Simulation summary

[DFT-r2SCAN] SrCaLa2In4 in R-3m: real part of the dielectric constant at a wavelength of 633 nm = -7.6, imaginary part of the dielectric function at 633 nm = 29
[DFT-r2SCAN] Au3 Ba1 Ga4 in P4/mmm, No. 123: real part of the dielectric constant at a wavelength of 633 nm = -17, imaginary part of the dielectric function at 633 nm = 22
[DFT-r2SCAN] Hf2 Pd1 in Fd-3m, No. 227: real part of the dielectric constant at a wavelength of 633 nm = 7.4, imaginary part of the dielectric function at 633 nm = 18
[DFT-r2SCAN] Fe3 Rh1 Sc2 in P63/mmc, No. 194: real part of the dielectric constant at a wavelength of 633 nm = -5.2, imaginary part of the dielectric function at 633 nm = 19
[DFT-r2SCAN] La1 Si1 V1 in P4/nmm, No. 129: real part of the dielectric constant at a wavelength of 633 nm = 1.8, imaginary part of the dielectric function at 633 nm = 20
[DFT-r2SCAN] As1 Ba2 Pd6 Si1 in R-3m, No. 166: real part of the dielectric constant at a wavelength of 633 nm = 5.7, imaginary part of the dielectric function at 633 nm = 15
[DFT-r2SCAN] AuZn5 in Cm: real part of the dielectric constant at a wavelength of 633 nm = -15, imaginary part of the dielectric function at 633 nm = 38
[DFT-r2SCAN] LiCaGe in Pnma: real part of the dielectric constant at a wavelength of 633 nm = 2.0, imaginary part of the dielectric function at 633 nm = 5.2
[DFT-r2SCAN] Sc4BiP3 in P63/mmc: real part of the dielectric constant at a wavelength of 633 nm = 6.9, imaginary part of the dielectric function at 633 nm = 15
[DFT-r2SCAN] Pt1 Rh3 Zn4 in P4/mmm, No. 123: real part of the dielectric constant at a wavelength of 633 nm = -2.3, imaginary part of the dielectric function at 633 nm = 16
[DFT-r2SCAN] MgCoSi3 in Cmmm: real part of the dielectric constant at a wavelength of 633 nm = 1.8, imaginary part of the dielectric function at 633 nm = 15
[DFT-r2SCAN] YRuSi3 in I4mm: real part of the dielectric constant at a wavelength of 633 nm = -0.32, imaginary part of the dielectric function at 633 nm = 26
[DFT-r2SCAN] As2 Hf1 Pd7 in I4/mmm, No. 139: real part of the dielectric constant at a wavelength of 633 nm = 1.6, imaginary part of the dielectric function at 633 nm = 29
[DFT-r2SCAN] La2NiCu3Ga4 in P-4m2: real part of the dielectric constant at a wavelength of 633 nm = -4.9, imaginary part of the dielectric function at 633 nm = 15
[DFT-r2SCAN] B1 Fe4 Sc1 in P6/mmm, No. 191: real part of the dielectric constant at a wavelength of 633 nm = -2.2, imaginary part of the dielectric function at 633 nm = 24
[DFT-r2SCAN] Co4 Hf1 Ni1 in F-43m, No. 216: real part of the dielectric constant at a wavelength of 633 nm = -2.1, imaginary part of the dielectric function at 633 nm = 24
[DFT-r2SCAN] Fe1 Rh2 Zn1 in Fm-3m, No. 225: real part of the dielectric constant at a wavelength of 633 nm = 7.3, imaginary part of the dielectric function at 633 nm = 35
[DFT-r2SCAN] Ca1 In1 Pd4 Zn2 in R-3m, No. 166: real part of the dielectric constant at a wavelength of 633 nm = -6.2, imaginary part of the dielectric function at 633 nm = 8.4
[DFT-r2SCAN] Au1 Sc2 Si1 in Amm2, No. 38: real part of the dielectric constant at a wavelength of 633 nm = 3.2, imaginary part of the dielectric function at 633 nm = 21
[DFT-r2SCAN] Al2 Pt9 W1 in P4/mmm, No. 123: real part of the dielectric constant at a wavelength of 633 nm = 12, imaginary part of the dielectric function at 633 nm = 39
[DFT-r2SCAN] Ir7 Sn6 Y4 in Im-3m, No. 229: real part of the dielectric constant at a wavelength of 633 nm = 22, imaginary part of the dielectric function at 633 nm = 25
[DFT-r2SCAN] Ag1 Ba4 Mg3 in P4/mmm, No. 123: real part of the dielectric constant at a wavelength of 633 nm = 1.5, imaginary part of the dielectric function at 633 nm = 11
[DFT-r2SCAN] Ni6 Pd1 V2 in C2/m, No. 12: real part of the dielectric constant at a wavelength of 633 nm = -8.1, imaginary part of the dielectric function at 633 nm = 56
[DFT-r2SCAN] HfZr3Bi2As2 in P3m1: real part of the dielectric constant at a wavelength of 633 nm = 6.3, imaginary part of the dielectric function at 633 nm = 17